Compound	Space group	Case	Method	Result
BiSbSe2Cl2	Pm, no. 6	-	r2SCAN+D3(BJ)	atomic volume 29.4 Å3/atom
Pt2Ta	Immm, no. 71	neutral point defect V_Pt, 27-atom cell, Ta-rich	DFT-r2SCAN	defect formation enthalpy ΔH_f 1.29 eV
MoAl2Sr3O9	P-3m1, no. 164	neutral point defect Mo_Al, 45-atom cell	DD-r2SCANH	calculated maximum gap around the Fermi energy 1.719 eV; calculated energy separation between the highest filled and lowest empty states 1.294 eV; total magnetization of the cell 3 μ_B; largest atomic spin magnetic moment 0.737 μ_B
In2Y6O	Fm-3m, no. 225	neutral point defect O_i, 36-atom cell	DFT (LDA)	density of states within about 0.4 eV of the Fermi energy 0.813 states/eV per atom
Hf3N2O3	Cmc2_1, no. 36	-	DFT-r2SCAN	unit-cell parameter a 3.939 Å; lattice constant b 10.62 Å; unit-cell edge length c 10.71 Å
CoIr	P-3m1, no. 164	(10-11) facet, 4.4 Å film	DFT-PBEsol	surface formation energy 3.19 J/m²
SnIn	P-6m2, no. 187	(11-20) facet, 9.7 Å film	rVV10	work function 4.14 eV
Hf2ScLu5N8	Immm, no. 71	-	PET-OMat-S (machine-learned potential)	atomic volume 12.6 Å3/atom